DFT results

## an interstitial O2 molecule in amorphous In-Ga-Zn oxide (In:Ga:Zn = 1:3:2), at a site beside a void where it rests at charge 0 as a triplet O2 molecule, with O bonded to no metal, and O bonded to no metal
HSE06 (relaxed in HSE06) results
remark: a learned potential made the glass; not checked against measurements, and a related check on crystals missed; one site in one model
defect correlation energy U_eff: 0.32 eV

## a-InGaZnO4 (low density, 4.75 g/cc), Ga atom (bonded to 4 O at 1.82 to 1.88 Å) (the 3rd highest in coupling of 3 such), defect-free, quenched sample 2
HSE06 on r2SCAN geometries results
remark: such values missed their lab check; a learned potential made the glass
C_Q (e²qQ/h) of ⁷¹Ga: -9.3 MHz